InGa6AlN8 in Cm, +3% uniaxial strain along [100]; GGA-PBEsol; effective mass of electrons: 0.15 mₑ